Computed values

Ca1 O6 V2 (Pbcn); r2SCAN; max. principal κ_L (300 K, BTE, r2SCAN) 5.27 W/m·K
Ca2Al2O5 (Ima2); r2SCAN; max. principal κ_L (300 K, BTE, r2SCAN) 6.22 W/m·K
Ca4 Ni1 O6 (R-3c); r2SCAN; max. principal κ_L (300 K, BTE, r2SCAN) 6.17 W/m·K
TlTiSbO6 (P312); r2SCAN; max. principal κ_L (300 K, BTE, r2SCAN) 6.67 W/m·K
As1 Cu3 S2 Se2 (Pmn21), temperature: 300; r2SCAN (remark: without scattering by electrons); max. principal κ_L (300 K, BTE, r2SCAN) 4.19 W/m·K; average lattice thermal conductivity κ_L at room temperature without isotope scattering (Boltzmann transport equation, r2SCAN) 3.84 W/m·K; lattice thermal conductivity κ_a at room temperature from r2SCAN BTE calculations 3.83 W/m·K; BTE-calculated b-direction phonon thermal conductivity κ_ph at room temperature in r2SCAN 3.43 W/m·K; c-axis phonon thermal conductivity κ_ph at room temperature (Boltzmann transport equation, r²SCAN meta-GGA) 4.19 W/m·K
Al1 As1; r2SCAN; max. principal κ_L (300 K, BTE, r2SCAN) 101.93 W/m·K
S2 Te1 Zn3 (Imm2), temperature: 300; r2SCAN; max. principal κ_L (300 K, BTE, r2SCAN) 17.31 W/m·K; average lattice thermal conductivity κ_L at room temperature without isotope scattering (Boltzmann transport equation, r2SCAN) 17.19 W/m·K; r2SCAN BTE 4ph share of heat-carrying phonon scattering at room temperature 17.7 %; mean free path above which phonons carry half of the heat at room temperature (Boltzmann transport, r²SCAN) 225.2 nm; lattice thermal conductivity κ_a at room temperature from r2SCAN BTE calculations 15.80 W/m·K; BTE-calculated b-direction phonon thermal conductivity κ_ph at room temperature in r2SCAN 17.31 W/m·K
Be1 O2 Zn1 (Pna21); r2SCAN; max. principal κ_L (300 K, BTE, r2SCAN) 24.92 W/m·K
O12 Ti3 Y4 (P1); r2SCAN; max. principal κ_L (300 K, BTE, r2SCAN) 5.01 W/m·K
Al1 Bi1 O3 (Pcca); r2SCAN; max. principal κ_L (300 K, BTE, r2SCAN) 5.85 W/m·K
B1 Cu2 In1 Se4 (I-4); r2SCAN; max. principal κ_L (300 K, BTE, r2SCAN) 3.34 W/m·K
kawazulite (Bi2Te2Se); r²SCAN+D4; max. principal κ_L (300 K, BTE, r2SCAN) 2.39 W/m·K
mullite-type Bi2Al4O9; r2SCAN; max. principal κ_L (300 K, BTE, r2SCAN) 9.48 W/m·K
As2S3 (P21/c); r²SCAN+rVV10; max. principal κ_L (300 K, BTE, r2SCAN) 6.41 W/m·K
Mg3 O7 Ti2 (Cmc21); r2SCAN; max. principal κ_L (300 K, BTE, r2SCAN) 4.06 W/m·K
Zn4Se3S (P-43m), temperature: 300; r²SCAN+rVV10; max. principal κ_L (300 K, BTE, r2SCAN) 17.80 W/m·K; average lattice thermal conductivity κ_L at room temperature without isotope scattering (Boltzmann transport equation, r2SCAN) 18.49 W/m·K; r2SCAN BTE 4ph share of heat-carrying phonon scattering at room temperature 15.0 %; mean free path above which phonons carry half of the heat at room temperature (Boltzmann transport, r²SCAN) 278.2 nm; lattice thermal conductivity κ_a at room temperature from r2SCAN BTE calculations 17.80 W/m·K; BTE-calculated b-direction phonon thermal conductivity κ_ph at room temperature in r2SCAN 17.80 W/m·K